First-principles data

1. Si dangling bond (backed by three C) with N in place of the Si near the interface of SiO2 on the polar faces of 4H-SiC (model 3), 0.7 Å into the 4H-SiC from interface 1, the Si face, (0001), of 4H-SiC against SiO2: TASK (remark: one site in one model; the same calculation in HSE06 missed its lab check) +1/0 CTL referenced to the 4H-SiC VBM 0.50 eV, 0/-1 CTL referenced to the 4H-SiC VBM 2.65 eV